Computed values

r2SCAN+rVV10//rev-vdW-DF2 predicts that the reaction CF2O* → CF2* + O* on Ru(0001) (remark: not checked against measurements) has a ΔE_rxn (species adsorbed separately) of -0.62 eV.

scalar-relativistic r2SCAN predicts that the Zr + Sn system (two neutral atoms in free space) (lowest state found, referenced to the free atoms) (remark: not checked against measurements) has an E_int at R = 0.3 Å of 11659.6 eV, an E_int at R = 0.35 Å of 8009.2 eV, an E_int at R = 0.4 Å of 5510.5 eV, an E_int at R = 0.45 Å of 3919.5 eV, an E_int at R = 0.5 Å of 2890.1 eV and an E_int at R = 0.6 Å of 1672.0 eV.

rev-vdW-DF2//r2SCAN+rVV10 predicts that bis(cyclopentadienyl)dimethylhafnium adsorbed on a full inhibitor layer of acetic acid (bound by AcOH → C2H3O2* + ½ H2; 7.4 per nm²) on bare W(110) slab (simulation cell cross-section 1.48 nm²) (remark: not checked against measurements) has a molecular adsorption energy, E(surface + molecule) − E(surface) − E(molecule) of -0.41 eV.

r2SCAN+rVV10 gives the reaction SiH2Br2(g) → SiH2Br* + Br* (dissociative adsorption) at the two atoms of one dimer (bare Si and bare Si) on otherwise Cl-terminated Si(001)-(2×1) (slab area 2.36 nm² per cell) a change in outward electric dipole moment per cell on forming the activated complex from the unreacted surface of 0.03 e Å, a transition-state Hirshfeld charge of the reacting bromine atom of 0.10 e and a change in the cell's outward dipole (with the products adsorbed, from the surface before the step) of -0.03 e Å.

PBEsol on HSE06 geometries predicts that interstitial N neighboring B on the Ga site in wurtzite GaN (charge +2, spin 1/2, about Cs symmetry, nucleus: N with 2 N at 1.39 Å and 1 B at 1.45 Å, part of the defect and with the most spin) has an isotropic ¹⁴N hfcc of 19.5 MHz, a dipolar hyperfine coupling T of ¹⁴N (A∥ = A_iso + 2T) of 27.9 MHz, a CQ(¹⁴N) of 4.23 MHz and a spin density integrated over the atom's Voronoi cell of 0.449 electrons.

a mean-field microkinetic model on optB88-vdW//rev-vdW-DF2 (worse than guessing on published processes) predicts that thermal ALD of RuAl on Al-terminated RuAl(100) from Ru3(CO)12, then Al(N(CH3)2)3, then H2 (doses: 10 Pa for 2 s then 100 Pa for 10 s then 100 Pa for 10 s, with 5 s purges) (remark: this model missed its lab check; growth from the precursor alone may be false; the model has no sink for the precursor's carbon, so any that stays limits growth; no growth of RuAl, with solid C favoured; that may be false, as this functional puts deposition too far uphill) has a net growth per cycle of aluminum at a deposition temperature of 100 °C of 0.00 atoms/nm², a net growth per cycle of ruthenium at a deposition temperature of 100 °C of 0.00 atoms/nm², a net growth per cycle of aluminum at a deposition temperature of 200 °C of 0.00 atoms/nm² and a net growth per cycle of ruthenium at a deposition temperature of 200 °C of 0.00 atoms/nm².

harmonic transition-state theory on RPBE//rev-vdW-DF2 predicts that H atom transfer from adsorbed CH₃CH₂CH₂ to the Si-terminated CoSi₂(111) surface, leaving CH₃CHCH₂* has a log10 of the rate constant of the forward reaction in s⁻¹ at 200 °C of 0.5, a log10 of the rate constant of the forward reaction in s⁻¹ at 300 °C of 2.7, a log10 of the rate constant of the forward reaction in s⁻¹ at 400 °C of 4.2 and a log10 of the reverse rate coefficient in s⁻¹ per surface site at 300 °C, for unit coverages of the reacting species of 9.6.

PBEsol predicts that Ni on the Si site in NbSi₂ (space group P6₂22) (remark: not checked against measurements) has a defect formation energy relative to the lowest-energy Ni site at the Nb-rich limit where a native defect becomes spontaneous of 0.00 eV, a defect formation energy relative to the lowest-energy Ni site at the Si-rich limit where a native defect becomes spontaneous of 3.06 eV and a ΔEf relative to the most stable Ni site (midpoint chemical potentials) of 0.00 eV.

optB88-vdW//r2SCAN+rVV10 predicts that the reaction Mo(MeCp)(CO)2(NO) → O* + C8H7MoNO2* (Mo(MeCp)(CO)2(NO) = dicarbonyl(methylcyclopentadienyl)(nitrosyl)molybdenum) at a full inhibitor layer of butanethiol (bound by BuSH → C4H9S* + ½ H2; 5.6 per nm²), less one molecule per cell, on bare TiN(100) slab (simulation cell cross-section 1.78 nm²) (remark: not checked against measurements; an unconfirmed saddle; the reference layer relaxed to a lower form) has an apparent activation energy relative to the separated reactants of 1.26 eV, an activation energy Ea referenced to the adsorbed state of 2.01 eV and an ETS(inhibited) − ETS(uninhibited), each at its best site of 3.38 eV.

r2SCAN+rVV10 on rescaled rev-vdW-DF2 geometries predicts that the Ru_Co defect 0.9 Å beneath the Co/Si-terminated (100) surface of CoSi (remark: the same calculation in rev-vdW-DF2 missed its lab check on pure metals; the slab may have a lower magnetic state) has a segregation energy relative to the equivalent site 4.3 Å below the surface (negative if this site is favored) of -0.43 eV.

In the lab, PSn (I4mm) shows a = 3.831, c = 5.963 Å (GeP type, tetragonal, high-pressure phase quenched to ambient, powder X-ray diffraction). PBEsol predicts that PSn (space group I4mm) has an a-axis length of 3.821 Å and a unit-cell edge length c of 5.934 Å.

PBE0-D3(BJ)//ωB97X-D3(BJ) predicts that the gas-phase electron-impact dissociative ionization e + MoHF₃ → MoHF₂⁺ + F + 2e (remark: not checked against measurements) has a thermodynamic threshold (T = 0 K) of 14.14 eV.

rev-vdW-DF2 gives bond scission in CH₃C* yielding CH₂C* + H* on hexagonal MoSi₂(10-11) terminated by Si atoms (remark: this method missed its lab check) a forward barrier Ea,fwd, referenced to the adsorbed reactant of 0.42 eV.

PBEsol gives the perovskite compound LaScO₃ (biaxially strained (111) film, ε = +2%, space group P21/c) (remark: not checked against measurements) a total-energy difference (strained minus stress-free cell) of 35.8 meV per formula unit and a mean biaxial stress (negative if compressive) of 4.6 GPa.

PBEsol predicts that the band of the C-H stretch of CH bonded to two C and Hf (5 modes per cell) at the reacting site after the step N-H* + HfCp(NMe2)3 → N-Hf(C5H5)(NMe2)2* + HNMe2 on β-Si3N4(0001) with 6.0 NH2 and 6.0 NH per nm² (1.5 nm² cell) (remark: the product may have lower forms) has a mean internuclear distance r of the bonds taking part in the stretch of 1.092 Å.

r2SCAN+rVV10 gives the band of the antisymmetric N-C stretch of CH3 bonded to N (mixed with the skeletal bend at Hf bonded to three N and O; 3 modes per cell) at the reacting site after the step O-H* + Hf(NMe2)4 → O-Hf(NMe2)3* + HNMe2 on Ge(100)-(2×1):H,OH (one of each per dimer, OH at the same end of every dimer in a row) (supercell cross-section 1.3 nm²) (remark: not checked against measurements; this method's intensities are noisy on Si and Ge, and weak ones by twofold or more; the product may have lower forms) an absolute IR intensity A per cell (E-field perpendicular to the surface) of 69 km/mol.

r2SCAN predicts that an O atom (bonded to 3 In at 2.09 to 2.11 Å) in a-InGaZnO₄ cooled at a rate of 3 × 10¹² K/s (defect-free quenched configuration #8) (remark: such values missed their lab check; a learned potential made the glass) has an electric quadrupole coupling constant C_Q of the O-17 nucleus of 2.96 MHz and a quadrupole asymmetry parameter η of 0.38.

r2SCAN on r2SCAN+rVV10 geometries predicts that the reaction B-C + NH3 → B-NH2 + H-C of one molecule with one B-C bond in amorphous SiBCN with 8% H (modelled as Si28B24N54C8H10) (at one 1.72 Å bond picked for a low transition state, with the attacked B bonded to 1 N and 2 C, and the leaving C to 4 B at angles of 87°, 109° and 119° to the bond) (remark: the same calculation in r2SCAN+rVV10 missed its lab check on reaction energies; the glass is a bond-switching model; this glass's gap and easiest reactions may be those of defects) has a ΔE_rxn (vs. free molecule + empty glass, negative = favourable) of -1.15 eV.

r2SCAN+rVV10 with HSE06 band edges predicts that Co at an interstitial site in cadmoselite (CdSe) (remark: a lower state may be missing; a further charge may be stable) has a highest thermodynamically stable charge state of 2 e and a lowest charge state that is stable of 0.00 e.

a collision-limit estimate on ωB97M(2)//PBE0-D3(BJ) predicts that the gas-phase reaction NiCl2(C2H4) → NiCl2 + C2H4 (remark: not checked against measurements) has an upper-bound log10 k(p→∞) at 200 °C, with k in s⁻¹ of 9.2, an upper-bound log10 k(p→∞) at 300 °C, with k in s⁻¹ of 10.5 and an upper-bound log10 k(p→∞) at 400 °C, with k in s⁻¹ of 11.3.

optB88-vdW//rev-vdW-DF2 gives surface dissociation of adsorbed H₂ to 2 adsorbed H atoms on the silicon-terminated (111) facet of NiSi₂ (remark: not checked against measurements) a ΔE_rxn (species adsorbed separately) of -0.54 eV.

r2SCAN predicts that a Ga atom (bonded to 4 O; 2.68 Å from the defect) at an O vacancy holding one H (charge -1; as H on metal; the missing O was bonded to 1 In and 2 Ga; nearest metals Ga at 1.8 Å, In at 2.1 Å, Ga at 2.7 Å, In at 3.2 Å and Zn at 3.3 Å) in amorphous In-Ga-Zn-O (In:Ga:Zn = 2:1:1) (remark: not checked against measurements; a learned potential made the glass; it may ionize in a larger cell; metals trap two of the electrons, and in HSE06 such forms are almost never as stable as charge +1; includes a lasting rearrangement of the glass; without the cell's charged background, about 0.2 eV higher per unit of positive charge; with the core hole its sign may differ) has a ΔEB(Ga 1s, initial state) with respect to the pristine-film Ga average of 0.43 eV and an initial-state contribution to the Ga 1s binding energy shift, referenced to the same atom with no defect present of 0.22 eV.

r2SCAN+rVV10 with HSE06 band edges gives Mo at an interstitial site in h-BN (remark: a lower state may be missing; less sure for a partly filled d or f shell; the host's gap may be too narrow) a (0/+1) thermodynamic transition level above the valence band edge of 2.71 eV and a (0/+1) thermodynamic transition level below the conduction band edge of 2.80 eV.

ωB97X-D3(BJ) gives gaseous InH2(SMe)⁻ (doublet, anion of: dihydrido(methanethiolato)indium) a zero point energy (ZPE) of 1.340 eV, a lowest vibrational frequency in the harmonic approximation of 106 cm⁻¹ and a highest normal-mode frequency (harmonic) of 3119 cm⁻¹.